First-principles data

According to r2SCAN+rVV10, Li3In [Fm-3m] has a formation energy of -0.27 eV/atom. According to r2SCAN meta-GGA, orthorhombic Sr23RhHf4O32 [Amm2] has a volume of 17.2 Å³/atom. According to r2SCAN meta-GGA, the (001) surface plane of tetragonal SrTi2Bi2O [P4/mmm] has an adsorption energy of whole NH3 in r2SCAN of -0.73 eV. At the the study of a defect (r2SCAN, against HSE06's band edges, with one trapped carrier's self-interaction removed) level, Ga on In's site in InGa3O6 [P-1] shows a defect's formation energy in mid-gap, under the growth that favours it of 0.00 eV.